Calculated properties

With transition-state theory on HSE06-D3(BJ)//r2SCAN+rVV10, we obtain for the etch step (*Si)2(*SiH)Si(OH) + HF(g) + HF(g) → (*Si)(*SiH)SiF(OH) + *SiH + HF(g) (HF breaking the Si-Si back bond, with a second HF as the proton's relay) on Si(100)-(2×1), with one OH and one H on each dimer, and every OH on the same side of the row (1.18 nm² cell) (remark: r2SCAN+rVV10 missed its lab check on barriers) a log10 of the rate constant (s⁻¹) from the adsorbed state at 25 °C of -15.3, a log10 of the rate constant (s⁻¹) from the adsorbed state at 250 °C of -2.9 and a log10 of the rate constant (s⁻¹) from the adsorbed state at 600 °C of 3.7.